Computed values

cubic Mg2Ir6B (space group Fm-3m, No. 225)
functional: r2SCAN
imaginary part of the interband dielectric function averaged over 800–2500 nm: 56.8
average 700–1350 nm optical absorption per particle volume for a small spherical nanoparticle in water: 4.2 μm² per μm³
average 400–700 nm optical absorption per particle volume for a small spherical nanoparticle in water: 16.1 μm² per μm³

orthorhombic Pd7Se4 (space group P2_12_12, No. 18)
functional: r2SCAN
resistivity ρ at 300 K: 93 μΩ cm

orthorhombic Zr4ON3 (space group Cmmm, No. 65)
functional: r2SCAN
net magnetization: 0.0 μB/atom

tetragonal Ag2InBS4 (space group I-4, No. 82)
functional: r2SCAN
crystal density: 4.82 g/cm^3
energy above the lowest-energy combination of other phases: 23 meV per atom
cohesive energy per atom: 3.72 eV/atom